First-principles data

Q: What does r2SCAN give for AlBaGa<sub>26</sub>NbO<sub>5</sub>Ti<sub>8</sub> (I4mm)?
A: The density is 6.76 g/cm³, the energy above competing phases is 100 meV/atom, the cohesive energy is 4.13 eV/atom and the states at Fermi level is 0.28 per eV per atom.

Experiment gives TeO2 (P41212) a cohesive energy of 241.8 kcal/mol. Experiment gives TeO2 (phase not stated) a density of 5.91 g/cm³ (one of two forms listed, form not named).
Task: estimate the r2SCAN+rVV10 result for tellurium(IV) oxide (TeO<sub>2</sub>) (C2/c).
Answer: density 6.02 g/cm³, energy above competing phases 40 meV/atom and cohesive energy 3.82 eV/atom